DFT results

When an O atom (bonded to 3 In and 1 Ga at 1.87 to 2.38 Å) in low-density a-InGaZnO$_4$ model with ρ = 4.75 g·cm⁻³ (defect-free quenched configuration #4) is calculated with LAK on r2SCAN geometries (remark: such values missed their lab check; a learned potential made the glass), the quadrupole coupling C_Q of ¹⁷O is -2.45 MHz.